Simulation summary

When MnTiCu (P4/nmm) is calculated with PET-OMat-S (machine-learned potential), the incompressibility is 109 GPa.
We ran PET-MAD-S 1.6 (machine-learned potential) on Y4AsP2Se (P2/m) and found that its incompressibility is 76 GPa.
When LiRuNiGa (F-43m) is calculated with DFT (LDA), the incompressibility is 175 GPa.
We ran DFT-PBEsol on Al5PtCo2 (I4/mmm) and found that its incompressibility is 158 GPa.